Calculated properties

* boron nitride (BN) (space group F-43m), substitutional Mg impurity at the B site neighboring a substitutional Be impurity at the B site, charge -1, spin 1/2, about Cs symmetry, nucleus: B with 4 N at 1.49 to 1.58 Å, 1.49 Å from the atom with the most spin, mean of 2 alike: PBEsol on HSE06 geometries a_iso(¹¹B) -11.5 MHz, dipolar hyperfine coupling T of ¹¹B (A∥ = a_iso + 2T) 1.58 MHz, ¹¹B nuclear quadrupole coupling eQV_zz/h -0.50 MHz, Voronoi atomic spin population ρ 0.001 electrons